{"compound": "InNZn2", "space_group": "P3", "method": "DFT-r2SCAN", "calculated electronic band gap [eV]": 0.00}
{"compound": "Ti7TaFe8", "space_group": "Pm-3m", "method": "DFT-r2SCAN", "crystal density [g/cm3]": 7.66, "energy relative to competing phases [meV atom⁻¹]": 17, "E_coh [eV atom⁻¹]": 5.07, "D(E_F) [per eV per atom]": 0.46}
{"compound": "V3Mn4Ga", "space_group": "Im-3m", "method": "DFT-r2SCAN", "crystal density [g/cm3]": 6.81, "energy relative to competing phases [meV atom⁻¹]": -2, "E_coh [eV atom⁻¹]": 3.99, "D(E_F) [per eV per atom]": 0.36}
{"compound": "F16Mo4Se", "space_group": "P-1", "method": "r2SCAN+U+rVV10", "maximum atomic magnetic moment μ_max [μ_B]": 1.74, "saturation magnetization [T]": 0.00, "magnetic energy difference ΔE = E_other − E_FM (lowest-energy other order) [meV per magnetic atom]": -6}
{"compound": "3C-BaCrO3", "method": "DFT-r2SCAN", "calculated electronic band gap [eV]": 0.00}
{"compound": "NiPd6Te", "space_group": "Fm-3m", "system": "u: 3.5, double counting: fixed, bands: pbesol, kelvin: 600", "method": "PBEsol+DMFT at 600 K with U = 3.5 eV and a fixed double counting, paramagnetic", "gap in the paramagnetic DMFT spectral function [eV]": 0.0, "DMFT mass enhancement 1/Z": 1.40, "γ_DMFT per f.u. [mJ/(mol K²)]": 43.1, "largest screened local moment along one axis from paramagnetic DMFT [μ_B]": 0.50, "maximum instantaneous local moment along a single axis (DMFT) [μ_B]": 1.09}
{"compound": "GaInNi2O5", "space_group": "P1", "method": "r2SCAN+U", "formation enthalpy [eV atom⁻¹]": -1.67}
{"compound": "LiLuO6ScTa", "space_group": "Pc", "method": "DFT-r2SCAN", "calculated lowest direct bandgap [eV]": 4.42}